Simulation summary

## Hf2TaVS8 [P3m1]
r2SCAN+rVV10 results
formation energy per atom: -1.49 eV atom⁻¹

## rhombohedral LiAgPb₂Cl₆ [R3]
MS1 results
remark: doubtful: it includes the strain energy of another functional's geometry
formation energy per atom: -1.13 eV atom⁻¹

## trigonal PdIr₆Sn₄ [P3m1]
PBEsol results
formation energy per atom: 0.01 eV atom⁻¹

## tetragonal Sr₄Mg₅La [P4/mmm]
MACE-MPA-0 (machine-learned potential) results
formation energy per atom: -0.06 eV atom⁻¹

## tetragonal Sr₂IrPt₃Tl₄ [P4̄m2]
HSE06 results
formation energy per atom: -0.36 eV atom⁻¹

## L12 TaRh₃ [Pm3̄m]
MS2 results
formation energy per atom: -0.64 eV atom⁻¹

## tetragonal BaSbTe₂F [P4/mmm]
PBEsol results
formation energy per atom: -1.31 eV atom⁻¹

## CaRhO [P42/mmc]
LDA results
remark: doubtful: it includes the strain energy of another functional's geometry
formation energy per atom: -1.44 eV atom⁻¹

## Ti3Si5Ge [C2]
PET-MAD-S 1.6 (machine-learned potential) results
formation energy per atom: -0.48 eV atom⁻¹

## orthorhombic MoNbS₄ [Pmmn]
rVV10 results
formation energy per atom: -1.06 eV atom⁻¹

## tetragonal TiAgPtAl [I4̄m2]
PBEsol results
formation energy per atom: -0.60 eV atom⁻¹

## hexagonal Ti₃VC₂P₂ [P6̄m2], ordering with P6̄m2 symmetry, 20% of pairs unlike
PBEsol results
formation energy per atom: -1.04 eV atom⁻¹

## monoclinic BiSbTe₂O₇ [C2/c]
MACE-MPA-0 (machine-learned potential) results
formation energy per atom: -1.30 eV atom⁻¹

## orthorhombic Pb₂HgSnS₄ [Pmm2]
SCAN results
formation energy per atom: -0.37 eV atom⁻¹

## tetragonal TiNi₄S₄ [I4̄2m]
MS1 results
formation energy per atom: -0.44 eV atom⁻¹

## hexagonal CoS [P6₃/mmc]
r²SCAN results
formation energy per atom: -0.12 eV atom⁻¹
measured: CoS (β, P63/mmc): formation enthalpy = -19.8 kcal/mol, or -0.429 eV/atom (298 K)

## rhombohedral Hf₅In₂N₃ [R3̄m]
PBEsol results
formation energy per atom: -1.27 eV atom⁻¹

## tetragonal Nb₂PtNiCu₂Al₂ [P4̄m2]
r²SCAN results
formation energy per atom: -0.39 eV atom⁻¹

## monoclinic VMo₂NbO₈ [P2/m]
revTPSS results
remark: doubtful: it includes the strain energy of another functional's geometry
formation energy per atom: -2.01 eV atom⁻¹

## trigonal ordered CdS₀.₂₅Te₀.₇₅ [P3m1]
TM results
formation energy per atom: -0.37 eV atom⁻¹

## monoclinic As₈SeS₅Te₆ [Pm]
rev-vdW-DF2 results
formation energy per atom: -0.11 eV atom⁻¹

## tetragonal Nb₂Al [I4/mmm]
rev-vdW-DF2 results
remark: doubtful: it includes the strain energy of another functional's geometry
formation energy per atom: -0.16 eV atom⁻¹

## Bi2InS4Cl [C2/m]
PET-OMAD-S (machine-learned potential) results
formation energy per atom: -0.60 eV atom⁻¹

## Li2SiTe3 [Imm2]
MS-B86bl results
formation energy per atom: -0.54 eV atom⁻¹